Calculated properties

We ran HSE on AsGa₄NP₂ [P3m1] and found that its density of states N(E) averaged over approximately EF ± 0.2 eV is 0.036 states/eV per atom.

We ran HSE on the (001) surface of Pd8Zn2As [Immm] (19.7 Å film) and found that its density of states N(E) averaged over approximately EF ± 0.2 eV is 0.267 states/eV per atom.

We ran r2SCAN+SOC on the (001) AlAu₂ surface [Pnma] (17.7-Å-thick slab) and found that its density of states N(E) averaged over approximately EF ± 0.2 eV is 0.282 states/eV per atom.

We ran GGA-PBEsol on Ag₃Te [P6₃/mmc] and found that its density of states N(E) averaged over approximately EF ± 0.2 eV is 0.206 states/eV per atom.

When the (11-20) CoNiPtSi₃ surface [R3m] (7.4-Å-thick slab) is calculated with r²SCAN (remark: doubtful: the cells may differ in a second way, such as a distortion that only some of them made, so their differences needn't come from the stated change), the density of states N(E) averaged over approximately EF ± 0.2 eV is 0.499 states/eV per atom.

We ran HSE on the (010) Au₃Cu₂In surface [Cmmm] (12.9-Å-thick slab) and found that its density of states N(E) averaged over approximately EF ± 0.2 eV is 0.258 states/eV per atom.

When the (10-10) AgO₂Tl surface [R-3m] (9.9-Å-thick slab) is calculated with GGA-PBEsol, the density of states N(E) averaged over approximately EF ± 0.2 eV is 0.718 states/eV per atom.

When the (010) BaGaIn₂ surface [Amm2] (5.0-Å-thick slab) is calculated with HSE, the density of states N(E) averaged over approximately EF ± 0.2 eV is 0.484 states/eV per atom.

When a (100)-oriented film of AgBa₂ (t ≈ 12 Å, outermost Ag atoms replaced with Cd) is calculated with HSE, the density of states N(E) averaged over approximately EF ± 0.2 eV is 0.976 states/eV per atom.

When the (101) BiCY₃ surface [P4/mbm] (7.9-Å-thick slab) is calculated with r²SCAN, the density of states N(E) averaged over approximately EF ± 0.2 eV is 0.701 states/eV per atom.

We ran MGGAC on half-Heusler BiHoPd and found that its density of states N(E) averaged over approximately EF ± 0.2 eV is 2.508 states/eV per atom, its Fermi velocity averaged over the Fermi surface is 0.856 10⁵ m/s, its near-EF spin polarization is -88.36 % and its largest on-site spin moment is 3.550 Bohr magnetons.

When a (110)-oriented film of AuSn (slab thickness of about 15 Å) is calculated with sX-LDA, the density of states N(E) averaged over approximately EF ± 0.2 eV is 0.404 states/eV per atom.

When the (100) surface of LaSc2Al2 [P4/mbm] (8.5 Å film) is calculated with GAM, the density of states N(E) averaged over approximately EF ± 0.2 eV is 1.363 states/eV per atom.

When a (100)-oriented film of CuMg₄Zn (slab thickness of about 13 Å) is calculated with r²SCAN, the density of states N(E) averaged over approximately EF ± 0.2 eV is 0.406 states/eV per atom.

When a 2D sheet of Hf₂Se₁₀Ti₂V [C2/m] (layer count 2) is calculated with r2SCAN+D3(BJ)-ATM, the density of states N(E) averaged over approximately EF ± 0.2 eV is 0.263 states/eV per atom, the near-EF spin polarization is 60.75 % and the largest on-site spin moment is 1.443 Bohr magnetons.

We ran SOGGA on the (001) GaPdY surface [Pnma] (15.0-Å-thick slab) and found that its density of states N(E) averaged over approximately EF ± 0.2 eV is 0.616 states/eV per atom.

When the (001) AlTa₃ surface [Cmcm] (9.3-Å-thick slab) is calculated with DFT-LDA, the density of states N(E) averaged over approximately EF ± 0.2 eV is 0.843 states/eV per atom.

When the (0001) Pd₃Te₂ surface [R32] (10.6-Å-thick slab) is calculated with HISS, the density of states N(E) averaged over approximately EF ± 0.2 eV is 0.516 states/eV per atom.

When the (101) Au₄CaPd₂ surface [I4/mmm] (8.4-Å-thick slab) is calculated with GGA-PBEsol (remark: doubtful), the density of states N(E) averaged over approximately EF ± 0.2 eV is 0.380 states/eV per atom.

We ran HSE on the (010) Hf₃InTi₂ surface [Cmmm] (13.2-Å-thick slab) and found that its density of states N(E) averaged over approximately EF ± 0.2 eV is 1.116 states/eV per atom.

We ran HSE on MgZr5Zn4 [P4/mmm] and found that its density of states N(E) averaged over approximately EF ± 0.2 eV is 0.259 states/eV per atom.

When BaPdSi₃ [I4mm] is calculated with MS-PBEl, the density of states N(E) averaged over approximately EF ± 0.2 eV is 0.374 states/eV per atom.

We ran PBEsol+SOC on a (101)-oriented film of molybdenum disilicide (t ≈ 12 Å, outermost Si atoms replaced with Ge) and found that its density of states N(E) averaged over approximately EF ± 0.2 eV is 0.489 states/eV per atom.

We ran rev-vdW-DF2 on the (110) surface of CsCl-type CaHg [Pm-3m] (10.5 Å film) and found that its density of states N(E) averaged over approximately EF ± 0.2 eV is 0.716 states/eV per atom.

We ran GGA-PBEsol on discandium carbide [P-3m1] and found that its density of states N(E) averaged over approximately EF ± 0.2 eV is 0.910 states/eV per atom and its Fermi velocity averaged over the Fermi surface is 2.123 10⁵ m/s.

We ran r²SCAN on the (001) IO₅Sr₂ surface [C2] (16.9-Å-thick slab) and found that its density of states N(E) averaged over approximately EF ± 0.2 eV is 0.473 states/eV per atom.

When the (100) Ni₄Sb₂Y surface [P4₂/mnm] (3.7-Å-thick slab) is calculated with optB86b-vdW, the density of states N(E) averaged over approximately EF ± 0.2 eV is 1.366 states/eV per atom.

When the (100) surface of IrIn [C2/m] (12.0 Å film) is calculated with HSE, the density of states N(E) averaged over approximately EF ± 0.2 eV is 0.406 states/eV per atom.

When the (100) CuMg₄Rh₃ surface [I4/mmm] (8.7-Å-thick slab) is calculated with GGA-PBEsol, the density of states N(E) averaged over approximately EF ± 0.2 eV is 0.477 states/eV per atom.

We ran r2SCAN+SOC on GeTi₃ [Cmcm] and found that its density of states N(E) averaged over approximately EF ± 0.2 eV is 0.747 states/eV per atom.

When the (100) Ni₂PtTi₂ surface [P4/mbm] (6.7-Å-thick slab) is calculated with r²SCAN, the density of states N(E) averaged over approximately EF ± 0.2 eV is 0.705 states/eV per atom.

When the (101) surface of Sr3Mg2 [P4/mmm] (12.3 Å film) is calculated with r²SCAN (remark: doubtful), the density of states N(E) averaged over approximately EF ± 0.2 eV is 0.923 states/eV per atom.